First-principles data

| compound | space group | system | functional | remark | surface energy [J m-2] |
|---|---|---|---|---|---|
| Ba8Ca(1 0 0) surface | I4/mmm, No. 139 | 12.8 Å slab | DFT-HSE06 | doubtful: it includes the strain energy of another functional's geometry | 0.37 |
| Rh2PdSi2(1 0 1) surface | P4/mbm, No. 127 | 10.3 Å slab | DFT-PBEsol | - | 2.08 |